DFT results

Formula	Space group	System	Method	Remark	Electron effective mass [electron masses]
tetragonal calcium molybdenum sulfide (CaMoS4)	I4_1/a	-	r2SCAN	-	0.87
monoclinic barium strontium oxide (Ba2SrO3)	C2/m	C2 configuration	PBEsol	doubtful	0.50
ordered W0.5Mo0.5S1.5Se0.5	-	free-standing 2D crystal, -1% in-plane uniaxial strain perpendicular to the shortest lattice vector	mTASK	-	0.38
trigonal Zn2PbSe2Te	P3m1	-	LDA	-	0.67
monoclinic C7H7NO2S4	P2_1/c	P = 3 GPa	rVV10	doubtful	3.51
rhombohedral cadmium zinc selenide (Cd5Zn2Se7)	R3m	-	AM05	-	0.07
monoclinic strontium lanthanum tantalum oxide (Sr2LaTaO6)	C2/m	biaxial ε_∥ = -1%, (001) plane	r2SCAN	-	0.78
triclinic C15H15N3O2	P-1	P = 4 GPa	HSE06+D3(BJ)	-	1.78
C7H7ClO4	P-1	+1.5% biaxial strain in the (010) plane	rVV10	doubtful	6.27
rhombohedral CaSrCsO6Br	R3	-	r2SCAN-L	-	0.86
cubic Li-V-Pt-Zn compound LiVPtZn	F-43m	-	r2SCAN	doubtful: the gap is so narrow that the bands may be inverted	0.39
SrCaSnPbTe4	P2/m	+3% uniaxial strain along [010]	PBEsol	-	0.19
GeS2	P21/c	on the lattice of SiS2	LDA	-	0.86
orthorhombic C14H9I	Pnma	-	vdW-DF3-opt1	doubtful	1.82
rhombohedral CsICl6	R-3	biaxial ε_∥ = -3%, (0001) plane	r2SCAN	doubtful	1.31
cubic SrBaKO6At	F-43m	-	HSE06	-	0.51